Computed values

ZnSiO3 in Ibam, uniaxial strain ε = -1.2% along [001] / HSE06@PBE / calculated band gap: 5.33 eV
In3GaAl3P7 in R3m / GFN1-xTB (tight binding) / frequency of the lowest Γ-point optical mode (negative values denote imaginary frequencies): 31.91 cm⁻¹
Pt3S2Se4 in P3m1, +1.5% (0001) biaxial strain / PBE+D3(BJ) / strain perpendicular to the (0001) plane: -2.132 %
K2SnO3 in Pnma, +4.5% biaxial strain in the (100) plane / PBE0@PBE (remark: doubtful: the step to a band edge, which was taken from another method's bands, may not hold here) / calculated band gap: 4.54 eV
Cu2CoAl in P3m1, same cell size and shape as Ir2CoAl / PBE (remark: doubtful) / magnetic moment: 0.30 μB/atom
BaPbTi2O6 in Amm2 / PBEsol / mean atomic volume: 12.6 Å³ per atom
Li2S in Fm-3m, same cell size and shape as Li2Se / GW (G0W0 from PBE) / calculated direct gap E_g,dir: 5.400 eV
θ-TaN in P-6m2, +2.4% (0001) biaxial strain / MACE-MPA-0 (machine-learned potential) / frequency of the lowest Γ-point optical mode (negative values denote imaginary frequencies): 396.8 cm⁻¹